Computed values

We ran r²SCAN on Nb1 O6 Tl1 W1 (Ima2) and found that its average volume per atom is 15.8 Å3/atom.
When Se1 Zr1 (P6₃/mmc) is calculated with r²SCAN+rVV10, the average volume per atom is 20.2 Å3/atom.
When Cd1 S2 Ta1 (P6̄m2) is calculated with rev-vdW-DF2, the average volume per atom is 20.5 Å3/atom.
When Li2PtNbO2 (P-6m2) is calculated with GGA-PBEsol, the average volume per atom is 10.9 Å3/atom.